According to DFT-r2SCAN, ScHf2P3 (scandium hafnium phosphide) (Pnma, No. 62) has a number of 3d electrons per scandium atom in filled states of 1.9, a scandium 3d band centre (filled states only, Fermi level at zero) of -3.42 eV, a number of 5d electrons per hafnium atom in filled states of 3.1, a number of 3p electrons per phosphorus atom in filled states of 3.9 and a phosphorus 3p band centre (filled states only, Fermi level at zero) of -4.15 eV.